1. amorphous HfO2 surface bearing 6.7 OH groups per nm², reaction O-[C3H9Si]* + GaMe3 → O-GaMe2* + [C3H9Si]Me (GaMe3 = trimethylgallium) at a full inhibitor layer of (dimethylamino)trimethylsilane (bound by SiMe3(NMe2) + H* → SiC3H9* + C2H7N; 2.5 per nm²), less one molecule per cell,, 1.19 nm² periodic slab, gas held at 10 Pa: transition-state theory on ωB97M-V//r2SCAN+rVV10 (remark: not checked against measurements; one patch of a glass that a learned potential made; with estimated vibrations) log10 k_fwd (k_fwd in s⁻¹, adsorbed reactant) at 250 °C -10.5
2. bare TiN(100) slab, reaction [C4H10Si]H* + MoO2Cl2 → [C4H10Si]MoO2Cl* + HCl at a full inhibitor layer of butylsilane (bound by SiH3(nBu) → SiC4H11* + ½ H2; 5.6 per nm²), 1.78 nm² periodic slab, gas held at 10 Pa: transition-state theory on optB88-vdW//r2SCAN+rVV10 (remark: not checked against measurements; from a constrained structure, not a true saddle; the reference layer relaxed to a lower form; the top may be a constrained point on the way into the layer; with estimated vibrations) log10 k_fwd (k_fwd in s⁻¹, adsorbed reactant) at 400 °C -11.3
3. amorphous SiO2 with 4.1 OH per nm², reaction O-H* + HfCp(NMe2)3 → O-Hf(C5H5)(NMe2)2* + HNMe2 (HfCp(NMe2)3 = (cyclopentadienyl)tris(dimethylamido)hafnium) at a full inhibitor layer of CF3COOH (bound by CF3COOH + OH* → C2O2F3* + H2O; 3.4 per nm²), less one molecule per cell,, 1.45 nm² cell, gas at 10 Pa: transition-state theory on ωB97M-V//r2SCAN+rVV10 (remark: not checked against measurements; one patch of a glass that a learned potential made; the slab has a lower form; with estimated vibrations) log10 k_fwd (k_fwd in s⁻¹, adsorbed reactant) at 250 °C 11.7, log k_b (base 10, backward reaction, s⁻¹) at 250 °C 9.5, log10 of the reaction probability per impingement at T = 250 °C -0.3
4. clean ruthenium (0001) surface, reaction Ru(tmm)(CO)3 → Ru(tmm)(CO)3* (between the inhibitors; Ru(tmm)(CO)3 = tricarbonyl(trimethylenemethane)ruthenium) at a full inhibitor layer of (3-aminopropyl)triethoxysilane (bound by APTES → SiC9H22NO3* + ½ H2; 1.3 per nm²), 1.57 nm² periodic slab, gas held at 10 Pa: transition-state theory on rev-vdW-DF2//r2SCAN+rVV10 (remark: not checked against measurements; from a constrained structure, not a true saddle; the top may be a constrained point on the way into the layer; with estimated vibrations) log10 k_fwd (k_fwd in s⁻¹, adsorbed reactant) at 250 °C 7.2